## Ti3MoCo2Si3 (Amm2, No. 38)
r2SCAN results
maximum first-shell bond length around cobalt: 2.399 Å

## CoPd4In3 (P2/m), -0.8% biaxial strain in the (001) plane
PBEsol results
maximum first-shell bond length around cobalt: 2.931 Å
perpendicular strain ε_⊥ along the (001) normal: 1.145 %

## RhCo6 (C2/m, No. 12), (001)-plane biaxial strain: +1%
r2SCAN results
maximum first-shell bond length around cobalt: 2.582 Å
perpendicular strain ε_⊥ along the (001) normal: -0.612 %

## Co2NiCu2 (C2/m, No. 12), uniaxially strained by +1% along [010]
PBEsol results
maximum first-shell bond length around cobalt: 2.534 Å
strain averaged over the two transverse directions: -0.306 %

## Co5Ni (Cmmm)
r2SCAN results
maximum first-shell bond length around cobalt: 2.483 Å

## IrCo4 (C2/m, No. 12), uniaxially strained by -0.8% along [100]
PBEsol results
maximum first-shell bond length around cobalt: 2.585 Å
strain averaged over the two transverse directions: 0.172 %

## Ti2Mo5Co (Pmmm, No. 47), uniaxially strained by +2% along [100]
PBEsol results
maximum first-shell bond length around cobalt: 3.174 Å
strain averaged over the two transverse directions: -0.593 %

## CdCoF5 (Immm, No. 71)
HSE06 results
maximum first-shell bond length around cobalt: 1.958 Å

## Ta2Ir5Co (Amm2, No. 38)
r2SCAN results
maximum first-shell bond length around cobalt: 2.806 Å

## IrCo5Ni (Cmmm), +1% biaxial strain in the (100) plane
PBEsol results
maximum first-shell bond length around cobalt: 2.558 Å
perpendicular strain ε_⊥ along the (100) normal: -1.123 %

## Co3PdNi4 (C2/m), at 5 GPa
PBEsol results
maximum first-shell bond length around cobalt: 2.605 Å
volume strain ε_V: -2.079 %

## CoNi3Si8 (Cmmm, No. 65)
r2SCAN results
maximum first-shell bond length around cobalt: 2.297 Å

## YCoIr4 (Cmmm, No. 65), at p = 5 GPa
r2SCAN results
maximum first-shell bond length around cobalt: 2.533 Å
volume strain ε_V: -2.022 %

## V3Mn2ReCo3Pt3 (P-1, No. 2), (100)-plane biaxial strain: -0.75%
PBEsol results
remark: doubtful
maximum first-shell bond length around cobalt: 2.636 Å
perpendicular strain ε_⊥ along the (100) normal: 0.471 %

## Mn3Fe2Co2 (Fmmm, No. 69), uniaxially strained by +0.8% along [001]
r2SCAN results
maximum first-shell bond length around cobalt: 2.966 Å
strain averaged over the two transverse directions: -0.201 %

## CoIn2 (Fddd, No. 70), at p = 10 GPa
r2SCAN results
maximum first-shell bond length around cobalt: 2.677 Å
volume strain ε_V: -7.939 %

## Co2NiCu (P21/m, No. 11), uniaxially strained by +1.5% along [100]
PBEsol results
maximum first-shell bond length around cobalt: 2.538 Å
strain averaged over the two transverse directions: -0.432 %

## Mn2CoS2O4 (Cm, No. 8), uniaxially strained by -1.6% along [010]
r2SCAN+rVV10 results
maximum first-shell bond length around cobalt: 1.901 Å
strain averaged over the two transverse directions: 0.436 %

## Ti7CoCu8 (Pmm2), -3% uniaxial strain along [001]
r2SCAN results
maximum first-shell bond length around cobalt: 3.131 Å
strain averaged over the two transverse directions: 1.159 %

## Ta4CoCu3Al4 (Amm2, No. 38), at p = 15 GPa
r2SCAN results
maximum first-shell bond length around cobalt: 2.834 Å
volume strain ε_V: -6.652 %

## Mg2ZnCoF8 (P-1, No. 2)
r2SCAN results
maximum first-shell bond length around cobalt: 2.063 Å

## W2Co3Ag3 (Amm2), at 2.5 GPa
r2SCAN results
maximum first-shell bond length around cobalt: 2.896 Å
volume strain ε_V: -1.641 %

## RuCo6 (C2/m, No. 12), (100)-plane biaxial strain: -0.5%
PBEsol results
maximum first-shell bond length around cobalt: 2.531 Å
perpendicular strain ε_⊥ along the (100) normal: 0.443 %

## VCoGe (Pnma, No. 62), (001)-plane biaxial strain: -2.4%
r2SCAN results
maximum first-shell bond length around cobalt: 2.870 Å
perpendicular strain ε_⊥ along the (001) normal: 2.172 %

## Fe2Co2Cu5Au3 (Cm, No. 8), (001)-plane biaxial strain: -0.5%
PBEsol results
maximum first-shell bond length around cobalt: 2.875 Å
perpendicular strain ε_⊥ along the (001) normal: 0.676 %

## W2CoIr (Pmma, No. 51), (010)-plane biaxial strain: -1.5%
r2SCAN results
maximum first-shell bond length around cobalt: 2.728 Å
perpendicular strain ε_⊥ along the (010) normal: 1.080 %

## Sc3Zr2Co2 (C2/m, No. 12), at p = 4 GPa
r2SCAN results
maximum first-shell bond length around cobalt: 2.734 Å
volume strain ε_V: -4.305 %

## Zr2CoNiSi2 (C2/m), -0.75% uniaxial strain along [100]
r2SCAN results
maximum first-shell bond length around cobalt: 2.545 Å
strain averaged over the two transverse directions: 0.167 %

## C14H12CoN2O10 (P-1, No. 2)
r2SCAN+rVV10 results
maximum first-shell bond length around cobalt: 2.101 Å

## ScCoZn (Imma), +1% biaxial strain in the (100) plane
r2SCAN results
maximum first-shell bond length around cobalt: 2.952 Å
perpendicular strain ε_⊥ along the (100) normal: -0.981 %

## Co3CuNi4 (Cm, No. 8), (001)-plane biaxial strain: +1.5%
r2SCAN results
maximum first-shell bond length around cobalt: 2.540 Å
perpendicular strain ε_⊥ along the (001) normal: -0.967 %

## HfCoGe (Pnma, No. 62), (001)-plane biaxial strain: +1.2%
r2SCAN results
maximum first-shell bond length around cobalt: 2.460 Å
perpendicular strain ε_⊥ along the (001) normal: -1.046 %